Calculations on Ca5MnCl12 in C2/m with r²SCAN+U+rVV10 yield a shear modulus of 11 GPa and a Young's modulus of 27 GPa.
Calculations on LiCoB₄ in Pbam with DFT-r2SCAN yield a shear modulus of 132 GPa and a Young's modulus of 321 GPa.
Calculations on NaCl-type GeAs with DFT-r2SCAN yield a shear modulus of 56 GPa and a Young's modulus of 138 GPa.
Calculations on CsDySb₂Se₅ in Pnma with r²SCAN+rVV10 yield a shear modulus of 16 GPa and a Young's modulus of 42 GPa.
Calculations on Li₃TaO₄ in P2/c with DFT-r2SCAN yield a shear modulus of 62 GPa and a Young's modulus of 153 GPa.
Calculations on PtTi₃O₈ in P-42₁m with r²SCAN+U yield a shear modulus of 66 GPa and a Young's modulus of 175 GPa.
With DFT-r2SCAN, we obtain for LaAsO in P2₁/m a shear modulus of 35 GPa and a Young's modulus of 91 GPa.
With DFT-r2SCAN, we obtain for Mn₂Ru₆N in P-3m1 a shear modulus of 164 GPa and a Young's modulus of 407 GPa.
Calculations on Cs4Tl2Ti2O7 in P21/c with DFT-r2SCAN yield a shear modulus of 8 GPa and a Young's modulus of 22 GPa.
With r²SCAN+U, we obtain for Li₂MnF₄ in Pmmn a shear modulus of 14 GPa and a Young's modulus of 37 GPa.
Calculations on Li₂Ni₃O₅ in C2/m with r²SCAN+U yield a shear modulus of 96 GPa and a Young's modulus of 240 GPa.
Calculations on TlW₂SbO₈ in P-1 with DFT-r2SCAN yield a shear modulus of 16 GPa and a Young's modulus of 41 GPa.
Calculations on Fe₃GeTe₂ in P6₃/mmc with DFT-r2SCAN yield a shear modulus of 17 GPa and a Young's modulus of 44 GPa.
With DFT-r2SCAN, we obtain for YCo3O6 in Pnma a shear modulus of 116 GPa and a Young's modulus of 296 GPa.
With DFT-r2SCAN, we obtain for Ba2Al6SnTe12 in P4/n a shear modulus of 14 GPa and a Young's modulus of 35 GPa.
With DFT-r2SCAN, we obtain for Sc₃O₂N in P-3m1 a shear modulus of 135 GPa and a Young's modulus of 329 GPa.